| crystal | system | method | remark | quadrupole coupling C_Q of ¹⁷O [MHz] | field-gradient asymmetry η |
|---|---|---|---|---|---|
| amorphous-phase InGaZnO$_4$ | O atom (bonded to 1 In and 2 Ga; 2.62 Å from the defect) at an O vacancy holding one H (charge +1; as H on metal; the missing O was bonded to 1 In, 1 Ga and 2 Zn; nearest metals Ga at 1.9 Å, In at 2.3 Å, Zn at 2.6 Å, Zn at 3.1 Å and In at 3.6 Å) | r2SCAN | such values missed their lab check; a learned potential made the glass; includes a lasting rearrangement of the glass | 4.75 | 0.17 |